DFT results

Compound & Symmetry & Case & Theory & Atomic volume [Å³/atom] \\
\hline
tetragonal ordered ZnSe$_{0.5}$Te$_{0.5}$ & P$\bar{4}$m2 & -1.2% biaxial strain in the (001) plane & MACE-MPA-0 (machine-learned potential) & 26 \\